DFT results

ZnGeO<sub>3</sub> (space group Pmma)
functional: rVV10
remark: doubtful: two programs disagree under rVV10
calculated band-gap energy: 0.70 eV

Al<sub>4</sub>NPAs<sub>2</sub> (space group P-42m), +2% biaxial strain in the (001) plane
functional: LDA
calculated band-gap energy: 0.00 eV

Ta4W4TiRu (space group P-1)
functional: MS-PBEl
calculated band-gap energy: 0.00 eV

La-Rh-Zn compound LaRh<sub>2</sub>Zn<sub>3</sub> (space group P6/mmm)
functional: sX-LDA
calculated band-gap energy: 0.00 eV